DFT results

We ran ωB97M-V//ωB97X-D3(BJ) on the gas-phase dissociation Si(GeH3)(OMe)3⁺ → Si(OMe)3 + GeH3⁺ (remark: not checked against measurements) and found that its dissociation energy at 0 K is 2.73 eV.

When an antimony substitutional on gallium in indium gallium zinc oxide (R3m) (ordered model, charge +2, no free-carrier scattering, 1e20 defects/cm³) is calculated with HSE06 (partly with r2SCAN force constants) + T-matrix and Boltzmann transport (remark: the same calculation in r2SCAN missed its lab check on dopants that give free carriers; the real, disordered material conducts heat much less well), the mean phonon-defect scattering rate from the mass change alone (0.5 THz) is 0.0030 ns⁻¹, the mean phonon-defect scattering rate from the mass change alone (1 THz) is 0.049 ns⁻¹, the mean phonon-defect scattering rate from the mass change alone (1.5 THz) is 0.28 ns⁻¹, the mean phonon-defect scattering rate from the mass change alone (2 THz) is 0.97 ns⁻¹, the mean phonon-defect scattering rate from the mass change alone (3 THz) is 1.9 ns⁻¹ and the mean phonon-defect scattering rate from the mass change alone (4 THz) is 24 ns⁻¹.

When a Hf atom (bonded to 5 O at 1.89 to 2.23 Å; 1.4 Å into the amorphous HfO2 from the interface) in a stack of HfO2/GaAs(110) stack is calculated with HSE06 ΔSCF (remark: atoms' shifts narrowly missed their lab check; one small model of the interface; the frozen core made Hf's shifts 21% too large in test molecules), the core-level Hf 4f binding-energy shift (relative to the mean line inside the amorphous HfO2) is -0.85 eV.

When Ca2Pd3Ge (R-3m) ((10-10) top surface, current in that plane and perpendicular to [-12-10], single crystal with fully diffuse surfaces) is calculated with r2SCAN + a Boltzmann size-effect model (remark: not checked against measurements; its bulk resistivity comes from a calculation that missed its lab check), the square-wire resistivity at 295 K (5 nm wide) is 30.5 μΩ cm, the square-wire resistivity at 295 K (10 nm wide) is 19.8 μΩ cm and the square-wire resistivity at 295 K (20 nm wide) is 14.2 μΩ cm.

When Lu2Ni2In (P4/mbm) (r2SCAN structure) is calculated with PBEsol + Boltzmann transport with a constant mean free path (remark: the same calculation in r2SCAN missed its lab check), the apparent carrier density from the size of the mean Hall coefficient at 295 K is 5.75 ×10²² cm⁻³ and the Hall mobility at 295 K per nm of mean free path is 0.726 cm²/(V s).

When interstitial Cu in zinc-blende InAs (F-43m) (charge +1) is calculated with r2SCAN meta-GGA (remark: the host's gap nearly or wholly closes in this functional), the on-site force constant of Cu (softest direction) is 0.9 eV/Å², the on-site force constant of Cu (intermediate direction) is 3.5 eV/Å² and the on-site force constant of Cu (stiffest direction) is 3.5 eV/Å².

We ran PBEsol on r2SCAN geometries on substitutional Rh on the Zr site in amorphous Cu50Zr50 (mean over sites) (remark: not checked against measurements; a learned potential made the glass; only 1 site gave a value) and found that its substitution energy (against bulk Rh and bulk Zr) is -0.48 eV.

We ran LAK on r2SCAN geometries on β-Ga2O3 (C2/m) with 8.33% Ta occupancy of the Ga sublattice (N_Ta = 3.2×10²¹ cm⁻³) (periodic array of neutral dopants, site beside 6 O, at the undoped r2SCAN lattice, no spin-orbit coupling) (remark: not checked against measurements; dopant states pin the Fermi level, so the carrier count is an estimate) and found that its shift on doping of the lowest level into which the conduction band edge splits (majority spin) is -0.049 eV, its spectral weight of the lowest level into which the conduction band edge splits (majority spin) is 68 %, its shift on doping of the second-lowest level into which the conduction band edge splits (majority spin) is 0.406 eV and its spectral weight of the second-lowest level into which the conduction band edge splits (majority spin) is 27 %.

We ran ωB97M-V/SMD//B3LYP-D4 on the NH3-promoted aqueous-phase hydrolysis of the Ge-O linkage in the Ge(OH)3-OGe(OH)3 cluster representing GeO2 (3 further explicit waters, etchant at 1 mol/L, associative path) (remark: this method missed its lab check; the change with temperature is unreliable) and found that its Gibbs energy barrier at 80 °C (largest rise from the reactants or any minimum reached first) is 46.2 kJ/mol and its log10 of the Eyring rate per bond in s⁻¹ (80 °C, 1 mol/L of etchant) is 6.0.

When the product complex of the gas-phase ligand exchange MoO2I2 + SiH(CH3)3 → MoH(O)2I + SiI(CH3)3 (singlet) is calculated with r2SCAN-D4//ωB97X-D3(BJ) (remark: not checked against measurements), the enthalpy at 298 K relative to the separated reactants is 27.1 kJ/mol.

When a pair made of a nitrogen substitutional on oxygen and a nitrogen substitutional on oxygen in monoclinic gallium oxide (charge +1, spin 1/2, on the O site with 3 Ga at a mean 1.87 Å and the O site with 3 Ga at a mean 1.87 Å, about C2h symmetry, nucleus: O with 4 Ga at 1.87 to 2.08 Å, 2.7 Å from the atom with the most spin, mean of 4 alike) is calculated with r2SCAN on HSE06 geometries (remark: this charge is never the stable one), the quadrupole coupling eQVzz/h of ¹⁷O is -2.30 MHz and the net spin on the atom (in its Voronoi cell) is 0.021 electrons.

We ran r2SCAN meta-GGA on an O atom (bonded to 4 In; 1.83 Å from the defect) at interstitial H (charge +1; as a hydroxyl; nearest metals In at 2.6 Å, In at 2.6 Å, In at 3.0 Å, In at 3.1 Å and In at 3.2 Å) in amorphous In-Ga-Zn oxide (In:Ga:Zn = 10:1:1) (remark: such values missed their lab check; a learned potential made the glass; includes a lasting rearrangement of the glass) and found that its quadrupole coupling C_Q of ¹⁷O is 1.94 MHz and its field-gradient asymmetry η is 0.57.

We ran r2SCAN meta-GGA on the phosphorus interstitial in IrAl (Pm-3m) (most stable site, P next to 2 Al and 4 Ir, P taken from P2 gas) (remark: not checked against measurements; the real crystal is probably full of vacancies, unlike this ideal one; the small cell strains the interstitial, raising its energy) and found that its solution energy (without zero-point energy) is 6.02 eV and its solution energy (with zero-point energy) is 6.08 eV.

When a Si dangling bond (back-bonded to two Ge and one Si) near the HfO2/SiO2/Si0.75Ge0.25(001) interface with Si0.75Ge0.25 strained to Si (0.6 Å into the Si0.75Ge0.25 from interface 4, the lower (001) face of Si0.75Ge0.25 against SiO2, total charge 0, reaction: Si-H + HF → Si-F + H2) is calculated with RPBE (remark: one path at one site in one model; not checked against measurements), the energy of the initial state relative to the neutral passivated site alone and HF in the gas is 0.46 eV, the energy of the transition state relative to the neutral passivated site alone and HF in the gas is 1.94 eV and the reaction energy from separated reactants to separated products is -0.53 eV.

When an aluminum substitutional on hafnium in monoclinic hafnium oxide (charge -1, no free-carrier scattering, 1e20 defects/cm³) is calculated with r2SCAN + T-matrix and Boltzmann transport (remark: this method missed its lab check on dopants that give free carriers; the defect's scattering is probably a little low; the host's anharmonic force constants fit less well than usual), the mean phonon-defect scattering rate (1.5 THz) is 3.1 ns⁻¹, the mean phonon-defect scattering rate (2 THz) is 10 ns⁻¹, the mean phonon-defect scattering rate (3 THz) is 54 ns⁻¹, the mean phonon-defect scattering rate (4 THz) is 70 ns⁻¹, the mean phonon-defect scattering rate (6 THz) is 75 ns⁻¹ and the mean phonon-defect scattering rate (8 THz) is 120 ns⁻¹.

We ran ωB97M-V//r2SCAN+rVV10 with a CCSD(T) cluster correction on the ligand transfer F* + Si(CH3)4 → CH3* + SiF(CH3)3, which hands CH3 to a top Si atom (originally bonded to 3 O and 1 F) on α-cristobalite SiO2(101) at a surface fluorine density of 4.9 nm⁻² (1.63 nm² cell) (remark: not checked against measurements) and found that its adsorption energy before reaction (negative if bound) is -0.36 eV, its reaction energy (from the separated reactants to the separated products) is -0.23 eV, its reaction energy (from the separated reactants to the adsorbed products, before desorption) is -0.60 eV and its desorption energy of the gaseous product is 0.37 eV.